According to HSE06 hybrid DFT, Zr at the Ge position in glassy Ge33.33O66.67 (mean over sites) (remark: this method missed its lab check; a learned potential made the glass) has an unrelaxed charge transition level from E_VBM, +1 → 0 in the +1 geometry of 2.33 eV and a vertical defect level below Ec, charge state +1 to 0 of 2.89 eV.
At the r2SCAN+rVV10 level, amorphous In48Zn26Zr26 oxide (remark: a learned potential made the glass; this method failed its lab check; its conductivities tend to be low) shows an Allen-Feldman thermal conductivity at 600 K of 0.958 W/m·K.
At the r2SCAN+rVV10 level, glassy 61Al2O3·27La2O3·12Nb2O5 (remark: a learned potential made the glass) shows an electronic contribution to the dielectric constant of 3.54 and a static dielectric constant (electronic + ionic) of 15.8.
At the r2SCAN+rVV10 level, amorphous Si84Mg16 oxynitride with 49% N (remark: a learned potential made the glass) shows a harmonic phonon specific heat at 100 K of 0.213 J/g·K, a harmonic phonon specific heat at 150 K of 0.371 J/g·K, a harmonic phonon specific heat at 200 K of 0.511 J/g·K, a harmonic phonon specific heat at 250 K of 0.631 J/g·K, a harmonic phonon specific heat at 300 K of 0.731 J/g·K and a harmonic phonon specific heat at 400 K of 0.880 J/g·K.